Relaxed structures from a DFT study of these cases:
- an N vacancy with added H and F near the interface of Si3N4 on the polar faces of GaN
- an N vacancy near the interface of Si3N4 on the polar faces of GaN

They can include metastable forms and reference structures, such as a clean host or a free molecule. Learned potentials proposed many of the starting structures, and made any amorphous part.

A periodic cell (FGa75H22N145Si50, charge +3), relaxed in r2SCAN:
293
Lattice="11.4786 0 0 -0.4415 11.4701 0 -0.2932 -0.2245 23.9293" pbc="T T T"
H 7.277 10.288 0.024
N 10.146 1.229 0.449
N 0.016 6.633 0.558
N 9.166 4.405 0.689
N 1.678 0.437 0.837
N 6.983 1.973 0.786
N 3.831 2.72 0.835
N 0.745 3.566 0.849
N 6.117 4.988 0.76
N 2.159 8.862 0.833
N 10.532 9.639 0.79
N 4.289 11.106 0.767
N 3.046 5.782 0.86
N 8.297 7.361 0.938
N 5.259 8.087 0.894
N 7.413 10.406 1.015
Ga 8.724 2.502 1.258
Ga 9.228 10.973 1.33
Ga 6.524 0.279 1.436
Ga 0.395 1.678 1.366
Ga 5.685 3.176 1.409
Ga 10.935 4.877 1.431
Ga 4.739 6.272 1.414
Ga 1.779 7.036 1.37
Ga 10.124 7.849 1.363
Ga 0.836 10.188 1.388
Ga 3.362 0.909 1.457
Ga 2.575 4.093 1.466
Ga 7.833 5.567 1.464
Ga 3.911 9.348 1.485
Ga 6.99 8.619 1.568
N 0.356 1.749 3.341
N 8.796 2.514 3.272
N 10.966 4.842 3.349
N 10.106 7.857 3.324
N 9.223 10.946 3.307
N 6.535 0.207 3.394
N 3.475 0.959 3.405
N 5.656 3.27 3.368
N 2.571 4.011 3.409
N 7.875 5.559 3.386
N 4.815 6.326 3.385
N 1.693 7.098 3.356
N 3.912 9.376 3.407
N 0.816 10.133 3.365
N 7.004 8.621 3.473
Ga 1.684 0.46 3.979
Ga 10.092 1.248 3.988
Ga 7.014 2.005 3.952
Ga 3.905 2.745 4.02
Ga 0.805 3.518 3.992
Ga 9.21 4.276 3.981
Ga 6.103 5.04 4.016
Ga 3.026 5.816 3.977
Ga -0.049 6.612 4.017
Ga 8.353 7.343 4.019
Ga 2.127 8.872 4.012
Ga 10.534 9.656 3.976
Ga 7.456 10.439 3.999
Ga 4.348 11.168 4.045
Ga 5.228 8.093 4.05
N 7.021 2.003 5.931
N 9.227 4.288 5.939
N 3.034 5.818 5.95
N 10.54 9.659 5.95
N 1.7 0.471 5.958
N 10.102 1.241 5.958
N 3.917 2.757 5.978
N 0.82 3.523 5.956
N 6.129 5.045 5.965
N -0.055 6.597 5.976
N 8.356 7.356 5.973
N 5.236 8.108 5.993
N 2.143 8.888 5.969
N 7.463 10.43 5.959
N 4.355 11.174 5.997
Ga 6.571 0.228 6.583
Ga 3.459 0.98 6.601
Ga 0.392 1.743 6.606
Ga 8.774 2.509 6.578
Ga 5.688 3.257 6.581
Ga 2.59 4.035 6.582
Ga 10.992 4.8 6.577
Ga 7.897 5.561 6.555
Ga 4.797 6.311 6.584
Ga 1.729 7.1 6.578
Ga 10.117 7.89 6.595
Ga 7.011 8.642 6.556
Ga 3.907 9.387 6.595
Ga 0.828 10.167 6.598
Ga 9.224 10.931 6.588
N 8.782 2.524 8.547
N 5.695 3.255 8.548
N 11.019 4.806 8.549
N 7.907 5.574 8.512
N 4.814 6.301 8.546
N 1.744 7.106 8.539
N 7.011 8.647 8.517
N 3.911 9.377 8.548
N 6.57 0.22 8.559
N 3.468 0.985 8.568
N 0.41 1.738 8.593
N 2.599 4.031 8.554
N 10.132 7.918 8.589
N 0.848 10.17 8.59
N 9.228 10.936 8.565
Ga 9.24 4.317 9.126
Ga 6.152 5.032 9.142
Ga -0.012 6.6 9.111
Ga 8.332 7.367 9.077
Ga 5.246 8.098 9.109
Ga 4.343 11.164 9.144
Ga 10.107 1.254 9.177
Ga 7.021 2 9.184
Ga 3.925 2.765 9.185
Ga 0.857 3.519 9.212
Ga 3.041 5.81 9.171
Ga 2.159 8.877 9.204
Ga 10.574 9.73 9.216
Ga 7.458 10.421 9.159
Ga 1.736 0.467 9.26
N 8.359 7.395 11.037
N 10.091 1.266 11.128
N 9.267 4.372 11.081
N 6.189 5.013 11.12
N 3.034 5.808 11.129
N -0.014 6.655 11.092
N 5.264 8.063 11.062
N 7.45 10.413 11.146
N 4.308 11.121 11.095
N 7.037 1.988 11.175
N 3.937 2.772 11.158
N 0.853 3.53 11.222
N 2.177 8.849 11.184
N 1.758 0.447 11.274
N 10.584 9.773 11.333
Ga 10.128 7.94 11.436
Ga 6.503 0.181 11.702
Ga 8.818 2.591 11.709
Ga 11.036 4.883 11.662
Ga 7.925 5.622 11.679
Ga 4.824 6.269 11.676
Ga 6.998 8.621 11.652
Ga 3.967 9.316 11.711
Ga 3.535 0.989 11.811
Ga 0.376 1.718 11.838
Ga 5.705 3.243 11.765
Ga 1.739 7.072 11.805
Ga 9.136 11.037 11.832
Ga 2.625 4.048 11.855
Ga 0.971 10.129 11.992
H 0.218 1.485 13.372
N 6.073 -0.039 13.526
H 3.927 1.191 13.466
F 9.71 8.133 13.513
N 9.038 3.004 13.568
N 8.314 5.846 13.624
N 5.001 6.114 13.592
N 6.954 8.282 13.57
N 11.048 5.151 13.685
N 4.134 8.752 13.749
N 5.542 3.177 13.841
N 2.891 4.245 13.755
N 1.642 7.116 13.755
N 8.996 0.037 13.918
H 0.05 4.263 13.915
N 1.573 9.797 13.954
H 6.5 3.406 14.125
Si 9.321 4.6 14.127
Si 8.31 7.443 14.083
H 4.407 9.7 14.066
Si 5.478 7.616 14.192
Si 4.503 4.65 14.302
Si 5.464 1.312 14.494
H 0.399 2.444 14.521
Si 2.508 8.415 14.472
H 9.305 11.035 14.454
Si 6.925 11.244 14.604
Si 8.795 1.754 14.707
Si 0.631 6.242 14.743
N 7.189 1.431 15.209
N 0.531 3.21 15.191
Si 2.152 3.723 15.184
Si 0.877 10.527 15.264
N 1.468 0.727 15.519
H 9.096 9.027 15.529
N 10.646 10.528 15.72
N 3.347 2.655 15.797
N 9.264 4.323 15.782
N 8.628 8.124 15.783
N 4.612 0.408 15.895
N 5.77 7.624 15.912
N 6.586 10.216 15.91
N 10.027 1.758 15.954
N 4.577 4.841 16.029
N 1.744 5.286 16.134
N -0.336 6.732 16.088
Si 10.604 3.353 16.226
N 2.851 7.992 16.152
Si -0.16 0.723 16.302
Si 2.978 1.104 16.293
H 9.12 5.078 16.44
Si 7.006 8.673 16.468
Si 4.415 7.9 16.908
N 1.324 9.97 16.901
Si 5.249 10.882 16.925
H 6.326 2.14 17.048
Si 4.423 3.358 16.961
Si 9.919 7.565 16.978
Si 3.32 5.455 17.076
Si 0.41 5.624 17.297
Si -0.304 10.165 17.368
N 4.275 9.543 17.526
Si 2.541 9.118 17.642
N 5.583 2.389 17.71
N 11.065 4.106 17.673
H 6.809 6.028 17.806
N 2.527 1.351 17.915
N -0.15 0.276 18.026
N 10.355 8.88 17.992
N 3.245 4.042 18.058
N 9.382 6.406 18.072
N 3.991 6.673 18.068
N 7.111 8.772 18.149
N 6.829 0.142 18.163
H 2.043 0.597 18.381
N 0.591 6.674 18.644
H 8.693 2.076 18.699
Si 7.897 5.962 18.797
Si 2.577 2.738 18.917
Si 7.349 10.38 18.895
Si 5.852 1.287 19.139
N 9.604 2.149 19.146
Si 10.019 3.819 19.125
N 8.329 4.398 19.328
N 2.078 8.819 19.349
Si 10.534 6.472 19.435
Si 10.35 0.648 19.461
N 8.963 10.642 19.509
Si 6.482 8.118 19.728
Si 10.089 9.277 19.698
Si 4.247 6.249 19.811
N 4.925 -0.067 19.913
N 3.785 2.323 20.046
N 1.241 3.007 19.982
Si 1.594 7.244 20.005
N 5.391 4.881 20.104
N 10.883 4.936 20.107
N 7.477 6.844 20.231
N 4.866 7.906 20.228
N 2.554 5.837 20.298
N 9.862 7.744 20.332
N 6.602 9.752 20.305
N 6.363 2.46 20.355
Si 7.087 4.012 20.441
N 2.111 0.315 20.493
N -0.047 9.869 20.63
Si 1.701 10.058 20.601
Si 4.858 3.369 20.743
Si 1.098 4.628 20.654
Si 3.741 0.762 20.764
Si 4.744 9.74 20.796
Si 1.098 1.577 21.081
N 10.966 0.904 21.158
H -0.404 10.68 21.156
Si 8.656 7.35 21.495
H 0.151 8.223 21.545
N 0.675 7.349 21.578
N 3.111 9.867 21.672
Si 7.221 10.097 21.919
N 8.334 0.279 22.146
N 7.337 4.294 22.163
N 0.744 4.821 22.344
N 8.161 8.739 22.303
N 4.055 0.951 22.436
N 4.485 3.642 22.394
N 9.519 6.016 22.373
N 5.495 10.152 22.384
H 7.535 0.82 22.5
Si 9.773 1.245 22.529
N 1.654 2.297 22.543
N 10.097 3.021 22.519
H 5.472 6.111 22.536
Si -0.19 6.229 22.687
Si 8.943 4.381 22.848
Si 5.761 4.72 22.948
Si 3.409 2.408 23.049
Si 4.026 10.841 22.952
Si 0.353 3.339 23.064
H 1.923 8.635 23.741
H 10.175 9.402 23.698
H 5.009 7.915 23.804
H 7.946 7.286 23.857

A periodic cell (FGa75H22N145Si50, net moment 1 μB), relaxed in r2SCAN:
293
Lattice="11.4786 0 0 -0.4415 11.4701 0 -0.2932 -0.2245 23.9293" pbc="T T T"
H 7.244 10.306 0.018
N 10.161 1.229 0.436
N 0.032 6.63 0.541
N 9.182 4.405 0.681
N 1.687 0.432 0.833
N 6.992 1.967 0.785
N 3.837 2.714 0.838
N 0.76 3.566 0.836
N 6.132 4.981 0.761
N 2.168 8.858 0.826
N 10.54 9.636 0.777
N 4.303 11.09 0.78
N 3.058 5.777 0.854
N 8.305 7.358 0.923
N 5.265 8.079 0.888
N 7.418 10.406 1.007
Ga 8.736 2.499 1.25
Ga 10.135 7.842 1.348
Ga 9.234 10.973 1.315
Ga 6.531 0.278 1.446
Ga 0.403 1.677 1.357
Ga 5.693 3.171 1.407
Ga 10.948 4.876 1.42
Ga 4.751 6.263 1.411
Ga 1.785 7.03 1.362
Ga 0.842 10.184 1.383
Ga 3.372 0.901 1.455
Ga 2.583 4.089 1.463
Ga 7.847 5.563 1.458
Ga 3.917 9.338 1.49
Ga 6.998 8.616 1.556
N 0.358 1.745 3.332
N 8.797 2.51 3.264
N 10.969 4.837 3.339
N 1.695 7.093 3.346
N 10.108 7.852 3.309
N 9.223 10.943 3.292
N 6.534 0.204 3.397
N 3.476 0.953 3.402
N 5.656 3.265 3.365
N 2.572 4.007 3.404
N 7.877 5.556 3.378
N 4.816 6.321 3.38
N 3.911 9.369 3.408
N 0.817 10.127 3.357
N 7.003 8.618 3.46
Ga 1.684 0.456 3.983
Ga 10.093 1.243 3.985
Ga 7.015 2.002 3.959
Ga 3.904 2.739 4.025
Ga 0.805 3.513 3.995
Ga 9.213 4.272 3.979
Ga 6.104 5.034 4.015
Ga 3.026 5.811 3.98
Ga -0.049 6.607 4.012
Ga 8.354 7.341 4.014
Ga 2.124 8.866 4.015
Ga 10.533 9.652 3.973
Ga 7.458 10.434 4
Ga 5.23 8.087 4.052
Ga 4.346 11.162 4.052
N 7.012 1.997 5.931
N 9.221 4.283 5.934
N 3.027 5.812 5.947
N 10.533 9.656 5.939
N 1.694 0.467 5.956
N 10.097 1.234 5.95
N 3.91 2.75 5.977
N 0.815 3.517 5.953
N 6.12 5.04 5.959
N -0.059 6.59 5.964
N 8.347 7.354 5.96
N 5.227 8.102 5.987
N 2.135 8.881 5.966
N 7.456 10.425 5.954
N 4.347 11.168 5.997
Ga 6.563 0.22 6.595
Ga 3.451 0.974 6.618
Ga 0.383 1.737 6.618
Ga 8.768 2.501 6.582
Ga 5.679 3.252 6.592
Ga 2.583 4.029 6.593
Ga 10.987 4.796 6.585
Ga 7.889 5.558 6.556
Ga 4.789 6.306 6.593
Ga 1.72 7.093 6.589
Ga 10.11 7.885 6.595
Ga 7.003 8.638 6.563
Ga 3.897 9.381 6.605
Ga 0.819 10.162 6.61
Ga 9.217 10.925 6.599
N 8.765 2.513 8.541
N 11.006 4.802 8.549
N 7.888 5.575 8.501
N 4.797 6.296 8.544
N 1.729 7.097 8.542
N 6.989 8.646 8.513
N 6.552 0.21 8.562
N 3.453 0.98 8.581
N 0.394 1.734 8.598
N 5.676 3.252 8.551
N 2.588 4.024 8.555
N 10.118 7.914 8.567
N 3.893 9.371 8.55
N 0.835 10.166 8.589
N 9.214 10.93 8.567
Ga 9.218 4.311 9.119
Ga -0.033 6.605 9.128
Ga 8.32 7.372 9.081
Ga 5.227 8.092 9.128
Ga 10.091 1.246 9.196
Ga 7.002 1.991 9.191
Ga 3.909 2.761 9.213
Ga 0.847 3.515 9.23
Ga 6.137 5.03 9.157
Ga 3.026 5.801 9.192
Ga 2.141 8.87 9.222
Ga 10.561 9.718 9.243
Ga 7.445 10.412 9.183
Ga 4.326 11.154 9.17
Ga 1.717 0.459 9.287
N 8.329 7.416 11.015
N 10.066 1.265 11.143
N 9.225 4.365 11.054
N 6.174 5.007 11.125
N 3.023 5.79 11.139
N -0.038 6.652 11.095
N 5.224 8.05 11.067
N 4.284 11.106 11.117
N 7.008 1.975 11.167
N 3.917 2.768 11.179
N 0.847 3.527 11.229
N 2.151 8.838 11.191
N 7.431 10.404 11.158
N 1.735 0.441 11.3
N 10.574 9.772 11.314
Ga 10.094 7.944 11.504
Ga 10.994 4.862 11.636
Ga 6.485 0.169 11.719
Ga 8.781 2.591 11.707
Ga 7.909 5.653 11.675
Ga 4.807 6.254 11.708
Ga 6.954 8.615 11.692
Ga 3.515 0.983 11.849
Ga 5.689 3.237 11.783
Ga 1.733 7.055 11.83
Ga 3.933 9.298 11.752
Ga 0.355 1.722 11.858
Ga 2.612 4.047 11.923
Ga 9.119 11.024 11.872
Ga 0.941 10.111 12.019
H 0.178 1.571 13.397
F 9.177 8.683 13.376
N 6.083 -0.038 13.543
H 3.926 1.186 13.495
N 8.913 3.035 13.563
N 10.912 5.149 13.591
N 8.332 5.971 13.562
N 4.985 6.073 13.615
N 6.782 8.28 13.578
H 10.716 7.661 13.699
N 5.567 3.151 13.848
N 2.933 4.213 13.808
N 1.651 6.996 13.782
N 4.028 8.703 13.773
N 8.989 0.059 13.94
H 0.044 4.411 13.979
N 1.5 9.736 13.986
H 6.535 3.366 14.111
Si 9.23 4.646 14.086
Si 8.2 7.561 14.134
H 4.295 9.634 14.132
Si 5.378 7.589 14.228
Si 0.078 6.666 14.335
Si 4.535 4.612 14.355
Si 5.474 1.301 14.514
H 0.447 2.609 14.492
Si 2.421 8.332 14.518
H 9.292 11.037 14.476
Si 6.929 11.22 14.633
Si 8.774 1.768 14.712
N 0.552 3.349 15.195
N 7.186 1.41 15.255
Si 2.178 3.855 15.287
Si 0.869 10.571 15.265
N 1.5 0.781 15.498
N 9.226 4.381 15.746
N 10.645 10.627 15.683
N 8.495 7.913 15.804
N 4.617 0.403 15.908
N 10.051 1.84 15.912
N 3.371 2.693 15.858
N 5.684 7.639 15.93
N 6.579 10.182 15.925
N -0.339 6.747 16.028
N 4.701 4.799 16.087
Si 10.598 3.447 16.189
N 2.804 8.031 16.211
Si -0.14 0.798 16.27
Si 2.998 1.135 16.295
N 1.952 5.218 16.409
H 9.097 5.155 16.385
Si 7.028 8.604 16.442
Si 9.828 7.575 16.872
Si 4.376 7.914 16.948
N 1.278 10.023 16.912
Si 5.254 10.853 16.928
H 6.399 2.017 17.043
Si 4.535 3.308 16.987
Si 3.455 5.368 17.209
Si 0.513 5.703 17.199
Si -0.376 10.199 17.309
N 11.062 4.182 17.634
Si 2.503 9.161 17.622
N 4.248 9.563 17.566
N 5.689 2.323 17.716
H 6.81 6.031 17.82
N 2.564 1.333 17.936
N 10.305 8.897 17.93
N -0.168 0.317 17.997
N 9.394 6.428 18.058
N 4.069 6.665 18.117
N 7.095 8.751 18.149
N 6.854 0.104 18.175
N 3.494 3.975 18.2
H 2.016 0.599 18.357
N 0.608 6.723 18.604
H 8.721 2.122 18.67
Si 7.924 5.98 18.779
Si 2.663 2.712 18.944
Si 7.372 10.346 18.882
N 9.622 2.187 19.138
Si 10.049 3.863 19.073
Si 5.915 1.257 19.155
N 8.349 4.417 19.327
N 2.101 8.832 19.348
Si 10.353 0.671 19.429
Si 10.558 6.493 19.366
N 8.979 10.651 19.501
Si 10.108 9.276 19.641
Si 6.499 8.109 19.722
Si 4.276 6.255 19.841
N 4.975 -0.078 19.954
N 1.287 3.014 19.967
Si 1.603 7.252 19.963
N 3.805 2.285 20.126
N 10.916 4.963 20.081
N 5.426 4.884 20.167
N 7.499 6.844 20.235
N 2.563 5.843 20.284
N 9.894 7.75 20.308
N 4.894 7.906 20.278
N 6.636 9.739 20.314
N 6.399 2.462 20.364
Si 7.11 4.03 20.436
N 2.137 0.305 20.514
Si 1.117 4.638 20.621
N -0.034 9.875 20.592
Si 1.714 10.05 20.593
Si 3.772 0.725 20.801
Si 4.893 3.35 20.758
Si 4.777 9.725 20.807
N 10.985 0.92 21.135
Si 1.125 1.584 21.061
H -0.398 10.689 21.106
Si 8.692 7.354 21.469
H 0.159 8.223 21.527
N 0.701 7.36 21.569
N 3.136 9.867 21.679
Si 7.258 10.083 21.917
N 8.36 0.273 22.141
N 7.362 4.295 22.17
N 0.767 4.821 22.325
N 8.203 8.732 22.309
N 4.516 3.627 22.413
N 9.544 6.017 22.361
N 5.528 10.137 22.402
H 7.56 0.812 22.496
N 4.076 0.93 22.474
Si 9.8 1.248 22.506
N 1.672 2.293 22.538
N 10.118 3.025 22.514
H 5.492 6.11 22.556
Si -0.166 6.231 22.658
Si 8.967 4.387 22.837
Si 5.785 4.715 22.944
Si 3.426 2.398 23.049
Si 0.376 3.343 23.047
Si 4.051 10.82 22.965
H 1.933 8.632 23.734
H 10.179 9.396 23.685
H 7.957 7.287 23.841
H 5.01 7.91 23.797

A periodic cell (FGa75H22N145Si50, net moment 1 μB), relaxed in r2SCAN:
293
Lattice="11.4786 0 0 -0.4415 11.4701 0 -0.2932 -0.2245 23.9293" pbc="T T T"
H 7.243 10.307 0.016
N 10.162 1.229 0.435
N 0.032 6.63 0.541
N 9.183 4.405 0.68
N 1.687 0.432 0.833
N 6.992 1.967 0.786
N 3.838 2.714 0.838
N 0.761 3.566 0.836
N 6.133 4.981 0.761
N 2.167 8.857 0.828
N 10.539 9.636 0.778
N 4.305 11.089 0.778
N 3.057 5.776 0.856
N 8.304 7.358 0.922
N 5.264 8.079 0.888
N 7.418 10.405 1.005
Ga 8.736 2.499 1.25
Ga 10.135 7.842 1.349
Ga 9.233 10.973 1.315
Ga 6.531 0.277 1.447
Ga 0.403 1.677 1.358
Ga 5.693 3.171 1.408
Ga 10.949 4.876 1.421
Ga 4.751 6.262 1.412
Ga 1.785 7.03 1.364
Ga 0.841 10.184 1.385
Ga 3.372 0.9 1.454
Ga 2.583 4.088 1.464
Ga 7.847 5.563 1.459
Ga 3.916 9.338 1.49
Ga 6.998 8.616 1.556
N 0.356 1.745 3.333
N 8.795 2.51 3.265
N 10.967 4.837 3.339
N 1.692 7.093 3.348
N 10.106 7.852 3.311
N 9.22 10.942 3.293
N 6.532 0.203 3.397
N 3.473 0.952 3.402
N 5.654 3.264 3.365
N 2.57 4.006 3.406
N 7.875 5.555 3.378
N 4.813 6.32 3.381
N 3.908 9.369 3.408
N 0.814 10.127 3.359
N 7.001 8.617 3.46
Ga 1.681 0.455 3.986
Ga 10.09 1.243 3.987
Ga 7.013 2.002 3.96
Ga 3.901 2.738 4.026
Ga 0.802 3.513 3.997
Ga 9.211 4.271 3.981
Ga 6.102 5.033 4.016
Ga 3.023 5.811 3.982
Ga -0.052 6.606 4.015
Ga 8.351 7.341 4.015
Ga 2.12 8.865 4.019
Ga 10.53 9.652 3.976
Ga 7.456 10.434 4.002
Ga 5.226 8.087 4.053
Ga 4.344 11.162 4.053
N 7.008 1.996 5.932
N 9.218 4.282 5.936
N 3.02 5.811 5.949
N 10.528 9.655 5.941
N 1.688 0.465 5.96
N 10.092 1.232 5.954
N 3.904 2.749 5.978
N 0.809 3.517 5.956
N 6.115 5.038 5.959
N -0.065 6.59 5.966
N 8.342 7.353 5.961
N 5.222 8.102 5.988
N 2.128 8.881 5.97
N 7.452 10.424 5.956
N 4.342 11.168 5.998
Ga 6.559 0.219 6.596
Ga 3.445 0.973 6.62
Ga 0.378 1.737 6.622
Ga 8.764 2.5 6.585
Ga 5.674 3.251 6.592
Ga 2.578 4.028 6.595
Ga 10.982 4.797 6.59
Ga 7.884 5.557 6.556
Ga 4.784 6.305 6.592
Ga 1.713 7.093 6.594
Ga 10.104 7.884 6.598
Ga 6.998 8.637 6.564
Ga 3.891 9.38 6.607
Ga 0.811 10.161 6.618
Ga 9.213 10.923 6.604
N 8.76 2.512 8.544
N 7.88 5.572 8.501
N 4.789 6.295 8.543
N 1.719 7.097 8.548
N 6.981 8.645 8.512
N 6.546 0.21 8.564
N 3.444 0.977 8.583
N 0.388 1.735 8.603
N 5.669 3.249 8.551
N 2.581 4.023 8.558
N 11 4.806 8.555
N 10.108 7.914 8.568
N 3.884 9.371 8.551
N 0.821 10.164 8.601
N 9.21 10.927 8.574
Ga 9.212 4.312 9.121
Ga -0.046 6.612 9.142
Ga 8.313 7.37 9.08
Ga 5.219 8.091 9.126
Ga 10.084 1.245 9.201
Ga 6.997 1.991 9.192
Ga 3.902 2.758 9.214
Ga 0.839 3.517 9.235
Ga 6.129 5.028 9.155
Ga 3.019 5.801 9.191
Ga 2.132 8.87 9.227
Ga 7.439 10.411 9.183
Ga 4.319 11.154 9.172
Ga 1.709 0.458 9.292
Ga 10.547 9.708 9.262
N 8.308 7.407 11.008
N 10.059 1.264 11.148
N 9.22 4.367 11.056
N 6.16 5.004 11.12
N 3.013 5.79 11.139
N -0.057 6.668 11.106
N 5.213 8.05 11.062
N 4.277 11.106 11.119
N 7.005 1.977 11.169
N 3.909 2.765 11.18
N 0.837 3.532 11.239
N 2.143 8.839 11.197
N 7.424 10.405 11.157
N 1.726 0.44 11.305
N 10.553 9.765 11.357
Ga 10.988 4.874 11.638
Ga 10.054 7.942 11.567
Ga 6.48 0.17 11.717
Ga 8.778 2.595 11.71
Ga 7.893 5.646 11.679
Ga 4.799 6.255 11.707
Ga 6.942 8.615 11.688
Ga 5.681 3.235 11.781
Ga 1.725 7.055 11.826
Ga 3.928 9.298 11.753
Ga 3.508 0.981 11.853
Ga 0.347 1.723 11.863
Ga 2.608 4.047 11.924
Ga 9.109 11.027 11.882
Ga 0.935 10.111 12.033
H 9.028 8.548 13.24
H 0.173 1.566 13.403
N 6.085 -0.033 13.542
H 3.927 1.188 13.498
N 8.932 3.041 13.566
N 10.91 5.197 13.604
N 8.292 5.958 13.564
N 4.984 6.079 13.613
N 6.77 8.306 13.572
F 10.776 7.837 13.743
N 5.57 3.154 13.847
N 2.938 4.212 13.807
N 1.692 6.994 13.791
N 4.042 8.711 13.774
N 8.996 0.05 13.941
H 0.029 4.438 13.988
N 1.534 9.751 13.99
H 6.538 3.371 14.105
Si 9.215 4.661 14.092
Si 8.226 7.596 14.064
H 4.318 9.643 14.123
Si 5.387 7.592 14.227
Si 4.54 4.616 14.352
Si 0.164 6.631 14.391
Si 5.479 1.305 14.513
H 0.443 2.62 14.478
Si 2.448 8.347 14.521
H 9.3 11.033 14.484
Si 6.932 11.221 14.629
Si 8.784 1.77 14.71
N 7.195 1.413 15.248
N 0.55 3.363 15.179
Si 2.183 3.85 15.284
Si 0.887 10.578 15.265
N 1.509 0.789 15.499
N 10.66 10.629 15.68
N 9.232 4.387 15.751
N 8.524 7.942 15.764
N 4.625 0.407 15.91
N 10.06 1.84 15.911
N 3.377 2.695 15.859
N 5.7 7.639 15.928
N 6.586 10.186 15.922
N -0.315 6.74 16.042
N 4.706 4.802 16.084
Si 10.602 3.45 16.185
N 2.82 8.033 16.213
Si -0.131 0.798 16.269
Si 3.007 1.137 16.298
N 1.956 5.216 16.407
H 9.101 5.156 16.395
Si 7.051 8.607 16.422
Si 9.833 7.583 16.857
Si 4.394 7.916 16.949
N 1.294 10.028 16.913
Si 5.265 10.854 16.927
H 6.406 2.022 17.041
Si 4.542 3.312 16.986
Si 3.462 5.372 17.205
Si 0.522 5.691 17.214
Si -0.361 10.2 17.307
N 11.069 4.175 17.635
Si 2.517 9.162 17.623
N 4.262 9.565 17.568
N 5.696 2.328 17.715
H 6.815 6.029 17.812
N 2.571 1.337 17.937
N 10.32 8.896 17.924
N -0.16 0.318 17.995
N 9.399 6.433 18.044
N 4.079 6.667 18.116
N 7.112 8.751 18.136
N 6.865 0.107 18.172
N 3.499 3.98 18.198
H 2.024 0.603 18.36
N 0.617 6.719 18.611
H 8.727 2.118 18.664
Si 7.93 5.981 18.77
Si 2.668 2.716 18.944
Si 7.382 10.346 18.874
N 9.625 2.184 19.138
Si 10.052 3.859 19.074
Si 5.925 1.259 19.153
N 8.354 4.419 19.322
N 2.109 8.831 19.347
Si 10.36 0.67 19.427
Si 10.56 6.494 19.36
N 8.989 10.649 19.495
Si 10.117 9.275 19.635
Si 6.508 8.111 19.711
Si 4.283 6.257 19.84
N 4.982 -0.074 19.95
N 1.292 3.017 19.966
Si 1.61 7.253 19.968
N 3.81 2.289 20.126
N 10.918 4.964 20.079
N 5.432 4.885 20.166
N 7.506 6.845 20.226
N 2.571 5.845 20.287
N 9.899 7.75 20.302
N 4.903 7.908 20.272
N 6.644 9.739 20.305
N 6.405 2.465 20.363
Si 7.114 4.035 20.433
N 2.143 0.306 20.512
Si 1.12 4.64 20.622
N -0.027 9.875 20.587
Si 1.721 10.052 20.59
Si 3.779 0.728 20.799
Si 4.899 3.351 20.759
Si 4.785 9.727 20.801
N 10.991 0.92 21.134
Si 1.13 1.585 21.06
H -0.392 10.687 21.104
Si 8.697 7.354 21.464
H 0.164 8.225 21.528
N 0.705 7.362 21.572
N 3.143 9.867 21.675
Si 7.264 10.083 21.91
N 8.366 0.273 22.136
N 7.366 4.298 22.168
N 0.769 4.822 22.324
N 8.208 8.732 22.304
N 4.521 3.627 22.413
N 9.548 6.018 22.358
N 5.535 10.139 22.396
H 7.565 0.81 22.492
N 4.081 0.931 22.472
Si 9.804 1.248 22.504
N 1.676 2.295 22.537
N 10.121 3.025 22.513
H 5.495 6.111 22.556
Si -0.164 6.232 22.659
Si 8.97 4.388 22.837
Si 5.789 4.716 22.945
Si 3.43 2.398 23.049
Si 0.379 3.343 23.047
Si 4.057 10.82 22.961
H 1.931 8.631 23.735
H 10.179 9.396 23.686
H 7.958 7.285 23.84
H 5.008 7.908 23.798
